Computed values

With hybrid DFT (HSE06), we obtain for HgNa2Se2 [I4/mmm] a lattice constant a of 4.263 Å, a lattice constant c of 16.52 Å, a density of 4.474 g/cm³, a mean distance to the nearest neighbour of 2.673 Å and a shortest distance between two atoms of 2.434 Å.
Calculations on a neutral Ga antisite on the Te site (next to 1 Ga and 5 In) in ordered In0.625Ga0.375Te [I4/mmm] (32-atom cell, from the pure elements) with DFT (PBEsol) yield a formation energy of 0.92 eV.
Calculations on a La6O2Sn3(101) slab [I4/mmm] (4.8 Å film) with r²SCAN+D3(BJ) yield a density of states within about 0.2 eV of the Fermi level of 0.998 states/eV per atom.
Calculations on a SbY2(100) slab [I4/mmm] (4.4 Å film) with DFT (r2SCAN) yield a surface energy of 0.98 J/m².